DFT results

rev-vdW-DF2 run on the reaction SiHCl2* → SiCl2* + H* on Si-terminated TaSi2(10-12) (remark: not checked against measurements) finished: surface reaction energy ΔE, each adsorbate in its own cell = -0.10 eV
HSE06 run on diamond cubic elemental silicon [Fd-3m], osmium at an interstitial site (Os_{i}), charge 0, spin 1, about Td symmetry, nucleus: Si with 4 Si at 2.35 to 2.36 Å, 8.17 Å from the atom with the most spin, mean of 12 alike (remark: the isotropic part lacks core polarization) finished: isotropic hyperfine constant a(²⁹Si) = -1.40 MHz, ²⁹Si dipolar hyperfine coupling T (A∥ = a_iso + 2T) = -0.17 MHz
transition-state theory on r²SCAN+rVV10 run on Ru(0001) at full monolayer H* coverage on fcc sites, H2 adsorbed, in-plane cell area 1.01 nm², pressure of the gas 10 Pa (remark: not checked against measurements) finished: log₁₀ of the equilibrium fractional surface coverage of the undissociated molecule at 250 °C, reactions excluded = -6.5
RPBE run on P located at the Σ7 (321)[-111] symmetrical tilt grain boundary in body-centred cubic Mo, one solute per 0.93 nm² of boundary area (remark: only its sign in r2SCAN was checked against measurements) finished: Δ(2γ_int) per solute atom in the Rice-Wang model, solute at its most stable site on either fracture surface (negative = embrittling) = -1.04 eV
r²SCAN+rVV10 run on bare W(110) surface, reaction Ru(tmm)(CO)3 → C7H5O3Ru* + H* (by C-H scission; Ru(tmm)(CO)3 = tricarbonyl(trimethylenemethane)ruthenium) at a full inhibitor layer of butylphosphonic acid (bound by BuPO3H2 → PC4H10O3* + ½ H2; 5.4 per nm²), lateral cell area: 1.48 nm² (remark: not checked against measurements; from a constrained structure, not a true saddle; the inhibitors move aside, over an unknown barrier) finished: TS energy relative to separated reactants = 4.51 eV, reaction barrier from the adsorbed state = 4.99 eV, change in transition-state energy on inhibition, inhibited minus uninhibited, most favourable site on each surface = 10.29 eV
HSE06 run on polar orthorhombic (Pca21) HfO2 with Sn on 18.8% of the cation sites, cell and ions relaxed to zero stress, single Hf26Sn6O64 SQS cell, single-domain state, 1 along the long axis, 3 along P measured from the fluorite phase (remark: not checked against measurements; uncertain, as one strain is very soft) finished: d33 = -13.0 pm/V, d31 = -52.9 pm/V, d32 = 3.8 pm/V, d15 = -21.1 pm/V, d24 = 1.9 pm/V
transition-state theory on optB88-vdW//r²SCAN+rVV10 run on bare TiN(100), reaction [C6H6N]* + Ru(dmbd)(CO)3 → [C6H6N]Ru(dmbd)(CO)2* + CO (Ru(dmbd)(CO)3 = tricarbonyl(2,3-dimethylbutadiene)ruthenium) at a full inhibitor layer of aniline (bound by aniline → C6H6N* + ½ H2; 4.5 per nm²), less one molecule per cell,, 1.78 nm² cell, gas at 10 Pa (remark: not checked against measurements; an unconfirmed saddle; with estimated vibrations) finished: common logarithm of the net per-site reaction rate in s⁻¹ at 150 °C, competition from other reactions ignored = -21.3, common logarithm of the net per-site reaction rate in s⁻¹ at 250 °C, competition from other reactions ignored = -17.8, common logarithm of the net per-site reaction rate in s⁻¹ at 350 °C, competition from other reactions ignored = -15.3
HSE06 on r²SCAN+rVV10 geometries run on polar orthorhombic (Pca21) ZrO2 with Ca on 3.12% of the cation sites and compensating vacancies on 1.56% of the O sites, (001) film at -2% biaxial strain, one quasi-random Zr31CaO63 cell, uniform polarization reversal through the tetragonal structure finished: calculated bandgap energy (at the transition state) = 5.3 eV
B3LYP-D4/C-PCM run on aqueous-phase Ge-O bond scission by H3PO4 in the SiGe oxide model cluster Ge(OH)3-OSi(OH)3, associative attack at 1 molar etchant, with 3 more water molecules included explicitly (remark: this method missed its lab check) finished: free energy difference at 25 °C between the two points that fix the ωB97M-V barrier (upper minus lower) = 23.1 kJ mol⁻¹
ωB97M-V//ωB97X-D3(BJ) run on gas-phase reaction BBr3⁻ → BBr2 + Br⁻ (remark: not checked against measurements) finished: dissociation energy at 0 K = 1.81 eV
RPBE run on Ni4/Ag(111), best structure from the search, no reaction with the substrate (remark: the same calculation in r2SCAN+rVV10 missed its lab check) finished: average adatom–adatom binding energy per atom of the cluster, isolated-adatom reference (positive = attractive) = 0.75 eV, dissociation energy for loss of one atom as an isolated adatom = 1.10 eV, energy per metal atom referenced to the bulk phase of the metal = 1.34 eV, E_b/n relative to isolated gas-phase atoms (positive = bound) = 2.80 eV, energy required to break up into separate 2- and 2-atom clusters on the surface = 1.63 eV
scalar-relativistic MP2 run on an isolated pair of neutral Br and Os atoms, lowest electronic state found, head-on collision, by centre-of-mass energy (remark: not checked against measurements) finished: r_min at 300 eV = 0.927 Å, r_min at 1000 eV = 0.685 Å, r_min at 3000 eV = 0.506 Å
r²SCAN run on S at the Ru/TiN coincidence phase boundary, (0001) plane of Ru against the Ti-terminated (111) plane of TiN, solute at the most open of the Ru sites, 1.01 nm² of interface per solute, matching 16:13 surface unit cells, rotated 13.9°, TiN at 0.3% and 0.3% strain (remark: not checked against measurements; an idealized interface, with no sites tried inside the TiN) finished: segregation energy relative to a substitutional site in bulk Ru (negative = favorable segregation) = -1.31 eV
RPBE on rescaled r²SCAN geometries run on Al3Sc [Pm-3m], B trapped at a vacancy of Sc, B next to 4 Al and 1 Sc, including the vacancy's formation, B taken from B2H6 with release of H2, removed Sc referred to the pure element (remark: not checked against measurements; a site further from the vacancy may bind it more) finished: solution energy E_sol excluding zero-point energy = 3.79 eV, solution energy with zero-point vibrational energy (ZPVE) evaluated at the r2SCAN level = 3.45 eV
PBE0-D3(BJ)//ωB97X-D3(BJ) run on gaseous IrBr2, name: iridium dibromide (remark: not checked against measurements) finished: vertical ionisation energy (VIE) = 9.44 eV, EA_v = 2.95 eV, EA (adiabatic) = 3.03 eV, vertical detachment energy of the anion = 3.16 eV
HSE06 run on Si4O5N2 on Si(001), Si dangling bond (backed by three Si, a model of the Pb1 centre) with added Cl near the interface, 1.1 Å into the Si from interface 2 (remark: one site in one model; shallow levels aren't counted; a lower structure may be missing) finished: stable charge state throughout the Si band gap = 0.00 e
r²SCAN ΔSCF on r²SCAN+rVV10 geometries run on clean Si-Co-Si trilayer-terminated CoSi2(111), Co atom (in C2CoNO3; bonded to N and 2 C, and to Si and Co of the surface) of reacted Co(CO)3(NO) (split into C2CoNO3 (on Co and Si) and CO (on Co)), surface coverage 0.91 nm⁻² (remark: not checked against measurements; other products may be lower; less sure for a transition metal in a compound) finished: ΔBE(Co 2p3/2) vs. Co bonded to N and 3 C in Co(CO)3(NO)(g) (adsorbate-free surface work function added) = -2.52 eV, initial-state part of the Co 2p3/2 shift (relative to Co bonded to N and 3 C in gaseous Co(CO)3(NO), after adding the adsorbate-free surface's work function) = 0.22 eV, final-state (screening) part of the Co 2p3/2 shift (relative to Co bonded to N and 3 C in gaseous Co(CO)3(NO), after adding the adsorbate-free surface's work function) = -2.74 eV
scalar-relativistic Hartree-Fock run on two-atom system of uncharged Ne and Zn in free space, lowest-energy state found, zero impact parameter, as a function of c.m. collision energy (remark: not checked against measurements) finished: r_min at 1 eV = 2.066 Å, r_min at 3 eV = 1.666 Å, r_min at 10 eV = 1.340 Å, r_min at 30 eV = 1.100 Å, r_min at 100 eV = 0.855 Å, r_min at 300 eV = 0.623 Å
r²SCAN run on H_i defect in amorphous In-Ga oxide, cation ratio In:Ga = 1:5, charge -1, H coordinated by Ga at 1.57 Å and In at 2.08 Å, nearest-neighbour O of H at 2.54 Å (remark: a learned potential made the glass; this method's wavenumbers just missed their lab check) finished: top harmonic frequency among the H vibrations = 1874 cm⁻¹, Bader charge of H = -0.42 e
r²SCAN run on amorphous InGaZnO4, O atom (bonded to 1 In and 2 Ga; 3.40 Å from the defect) at interstitial H (charge +1; as a hydroxyl; nearest metals Ga at 2.4 Å, Ga at 2.7 Å, Zn at 2.7 Å, Ga at 2.8 Å and Ga at 3.2 Å) (remark: such values missed their lab check; a learned potential made the glass; includes a lasting rearrangement of the glass) finished: ¹⁷O quadrupolar coupling constant C_Q = 5.16 MHz, quadrupolar asymmetry = 0.23
r²SCAN+rVV10 run on amorphous TiO2 surface with an OH density of 4.1 nm⁻², reaction O-H* + Hf(NO3)4 → O-Hf(NO3)3* + HNO3, lateral cell area: 1.46 nm² (remark: not checked against measurements; one patch of a glass that a learned potential made) finished: reaction energy to the adsorbed products, relative to the separated reactants = -1.10 eV, ΔE_r for non-interacting reactants going to non-interacting products = -0.16 eV, desorption energy of the gaseous by-product = 0.94 eV
r²SCAN+rVV10 run on Pca2₁ ZrO2 with 6.25% Sc on cation sites, compensated by vacancies on 1.56% of O sites, film constrained in plane to the (111) net of the polar phase, biaxially strained by -2%, own lowest-energy orientation, alloy modeled by one Zr30Sc2O63 SQS finished: V/N_cation = 33.15 Å^3, mean in-plane stress (tensile positive) = -7.8 GPa
LC-ωPBE-D3(BJ)/SMD//B3LYP-D4 run on Si-H scission by OH⁻ (aq., Si(GeH3)2F-H cluster for SiGe), associative attack at 1 molar etchant, with 3 more water molecules included explicitly (remark: this method missed its lab check; in ωB97M-V/SMD it lies below a neighboring minimum, so is no barrier from that side) finished: free energy of TS1 with respect to the isolated reactants at 25 °C (Si–O formation with 2 H transfers) = 36.0 kJ mol⁻¹
r²SCAN with semicore states run on a-InGaO (In:Ga = 1:1), O atom (bonded to 3 In and 1 Ga at 1.90 to 2.29 Å), pristine, quenched model 1 (remark: such values missed their lab check; a learned potential made the glass; the sign means little, as η is near 1) finished: ¹⁷O quadrupolar coupling constant C_Q = -0.47 MHz